Computed values

Ag2CaSrI6 (space group R-3) | r2SCAN+rVV10 | enthalpy of formation -1.19 eV atom⁻¹
PdCaSrSi3 (space group Fmmm) | DFT-r2SCAN | enthalpy of formation -0.70 eV atom⁻¹
PbSrBaBr6 (space group P-31c) | r2SCAN+rVV10 | enthalpy of formation -1.94 eV atom⁻¹
Fe4Hf3Ge4 (space group Immm) | DFT-r2SCAN | enthalpy of formation -0.41 eV atom⁻¹